Simulation summary

## (0001) face of ruthenium with 25% of its hcp hollows filled by oxygen in a 2×2 superstructure, surface Ru atom (bonded to 9 Ru, and to I of the adsorbate; 1.2 Å below the adsorbate-free surface's top heavy atom; one of 5 alike) beside reacted SiI4 (split into ISi (on O and Ru) and 3 × I (on Ru)), 0.99 nm⁻² coverage
r2SCAN ΔSCF on r2SCAN+rVV10 geometries results
remark: its lab check passed, but had no case like this; other products may be lower
Ru 3d5/2 core-level binding energy (CLBE, Fermi-level reference, aligned to one measured peak): 279.59 eV
binding energy offset of the ruthenium 3d5/2 photoemission peak from the substrate's own peak: -0.40 eV
Ru 3d5/2 BE shift from the substrate line (initial-state part only): -0.35 eV
Ru 3d5/2 XPS shift due to final-state effects, measured from the substrate's own peak: -0.05 eV

## clean (110)-oriented RuAl surface, surface Ru atom (bonded to 6 Al and 4 Ru, and to F of the adsorbate; level with the adsorbate-free surface's top heavy atom) beside intact adsorbed MoF6, 1.00 nm⁻² coverage
RPBE ΔSCF on r2SCAN+rVV10 geometries results
remark: its lab check passed, but had no case like this; partly dissociated, with a bond stretched by over 18%; its calibration, in a metal, may not carry over; at best metastable, as a reacted form is lower
Ru 3d5/2 core-level binding energy (CLBE, Fermi-level reference, aligned to one measured peak): 278.65 eV

## amorphous SiO2 with 4.1 OH per nm², Ru atom (in a molecule with no bond to the surface; bonded to 8 C) of intact adsorbed RuCpEt(CO)2, coverage 0.69 per nm²
r2SCAN ΔSCF on r2SCAN+rVV10 geometries results
remark: its lab check passed, but had no case like this; one small patch, and a learned potential made the glass; the surface is metastable, as it has a lower form; its calibration, in a metal, may not carry over; less sure for a transition metal in a compound
ruthenium 3d5/2 ionisation energy referred to the adsorbate-free surface's vacuum level after calibration against a single measured line: 286.89 eV